Computed values

r2SCAN meta-GGA gives Th₅Pb₃Ge (P6₃/mcm, #193) a net moment of 0.00 μB/atom.
r2SCAN meta-GGA gives TlTiSbO₆ (P312, #149) a net moment of 0.00 μB/atom.
r2SCAN meta-GGA gives Ta₅N₆ (P6₃/mcm, #193) a net moment of 0.00 μB/atom.
r2SCAN meta-GGA gives K₂ZnGe₂O₆ (C222₁, #20) a net moment of 0.00 μB/atom.
r2SCAN meta-GGA gives MnFe3Al4 (I4/mmm) a net moment of 0.71 μB/atom.
r2SCAN meta-GGA gives Cs₂Au₃Sn₂ (R3̄m, #166) a net moment of 0.00 μB/atom.
r2SCAN meta-GGA gives Cr₂Si₂O₇ (C2/m, #12) a net moment of 0.00 μB/atom.
r2SCAN meta-GGA predicts that ScRuP (P6̄2m, #189) has a net moment of 0.00 μB/atom.
r²SCANh predicts that Bi₂Si₂O₇ (C2/m, #12) has a net moment of 0.00 μB/atom.
r²SCAN+U+rVV10 predicts that Mn2Ge3O8 (C2/m) has a net moment of 0.00 μB/atom.
r²SCAN+rVV10 gives KSnBr₃ (Pnma, #62) a net moment of 0.00 μB/atom.
r2SCAN meta-GGA predicts that Zr₃Ga₅ (Cmcm, #63) has a net moment of 0.00 μB/atom.
HSE06+D3 gives HgB₂C₈N₈ (P3̄m1, #164) a net moment of 0.00 μB/atom.
PBE0 predicts that Mg₈Sc₁₅TiO₃₂ (R3̄m, #166) (remark: the magnetic order is undecided) has a net moment of 0.02 μB/atom.
r²SCAN0 predicts that CaO2 (I4/mmm) has a net moment of 0.00 μB/atom.
r2SCAN meta-GGA gives Zr₂Co₃Ga (P6₃/mmc, #194) a net moment of 0.00 μB/atom.
r²SCAN+U predicts that TiV₂O₄ (Fd3̄m, #227) has a net moment of 0.00 μB/atom.
r2SCAN meta-GGA gives La3Mg4Si4 (Immm) a net moment of 0.09 μB/atom.
r²SCAN+rVV10 predicts that La₄Zn₂O (Fd3̄m, #227) has a net moment of 0.00 μB/atom.
HSE06+D3 predicts that Ta3TeI6Br (Cm) has a net moment of 0.00 μB/atom.
r2SCAN meta-GGA gives SmBN₂ (R3̄c, #167) (remark: 4f moments left out) a net moment of 0.00 μB/atom.
optB86b-vdW predicts that 2H-TaSe₂ (P6₃/mmc, #194) has a net moment of 0.00 μB/atom.
r2SCAN meta-GGA predicts that Ti₄ZnN₂ (R3̄m, #166) (remark: the magnetic order is undecided) has a net moment of 0.08 μB/atom.
HSEsol gives Cd8Al8Sb7AsTe8 (P1) a net moment of 0.00 μB/atom.
r2SCAN meta-GGA gives MnPd₃Cu₄ (Pmm2, #25) (remark: the magnetic order is undecided) a net moment of 0.56 μB/atom.
r2SCAN meta-GGA gives Ta₄Ni₃ (P6/mmm, #191) a net moment of 0.00 μB/atom.
r2SCAN meta-GGA gives MgIn2Te4 (I-4) a net moment of 0.00 μB/atom.
r²SCAN+rVV10 gives Ba₂GaTe₄ (P2₁/c, #14) a net moment of 0.00 μB/atom.
r2SCAN meta-GGA gives Sr₁₂Lu₂₃BiO₄₈ (Cm, #8) a net moment of 0.00 μB/atom.
r²SCAN+rVV10 gives Ag₂PbSe₃ (Cc, #9) a net moment of 0.00 μB/atom.
r2SCAN meta-GGA gives ZrGa8C7 (R-3m) a net moment of 0.00 μB/atom.
HSE06 hybrid DFT gives ordered Ge₀.₂₅Si₀.₇₅O₂ (P3₂21, #154) a net moment of 0.00 μB/atom.